Task: estimate the HSE result for AgCuCrF6 [C2/c].
Answer: largest absolute integrated magnetization in any Cr atomic sphere 2.40 μB and largest absolute integrated magnetization in any Cu atomic sphere 0.83 μB

Task: estimate the HSE result for Na3YF7 [Cm].
Answer: largest absolute integrated magnetization in any F atomic sphere 0.27 μB